Formula, Case, Method, Remark, Result
ZB indium phosphide, "interstitial H atom, q = +1, no scattering by free electrons or holes", PBEsol (partly with r2SCAN force constants) + T-matrix and Boltzmann transport, "the same calculation in r2SCAN missed its lab check on dopants that give free carriers; the defect's scattering is probably a little low; rough, as an atom is too loosely held to be harmonic", "lattice thermal conductivity at 300 K for a defect concentration of 1 × 10¹⁷ cm⁻³ 50.6 W m⁻¹ K⁻¹; lattice thermal conductivity at 300 K for a defect concentration of 1 × 10¹⁸ cm⁻³ 46.9 W m⁻¹ K⁻¹; κph (T = 300 K, n_def = 1 × 10¹⁹ cm⁻³) 33.9 W m⁻¹ K⁻¹; phonon thermal conductivity at 300 K and a defect density of 1 × 10²⁰ cm⁻³ 17.0 W m⁻¹ K⁻¹; lattice part of the thermal conductivity at 300 K with 1 × 10²¹ defects per cm³ 6.23 W m⁻¹ K⁻¹"
hydroxylated m-ZrO2(-111) surface (4.5 bridging OH/nm²), "reaction O-H* + Ru(tmm)(CO)3 → O-Ru(CO)3(tmm·H)* (Ru(tmm)(CO)3 = tricarbonyl(trimethylenemethane)ruthenium), at a gas pressure of 10 Pa, in a 1.33 nm² simulation cell", transition-state theory on optB88-vdW//r2SCAN+rVV10, "r2SCAN+rVV10 missed its lab check on sticking probabilities; a lower path may exist; the product can fall back, so it assumes a further step that takes 1 s; with estimated vibrations", "base-10 logarithm of the per-site net rate in s⁻¹ at 150 °C, assuming no competing reactions -5.7; base-10 logarithm of the per-site net rate in s⁻¹ at 250 °C, assuming no competing reactions -7.2; base-10 logarithm of the per-site net rate in s⁻¹ at 350 °C, assuming no competing reactions -8.2; base-10 logarithm of the per-site net rate in s⁻¹ at 450 °C, assuming no competing reactions -8.9"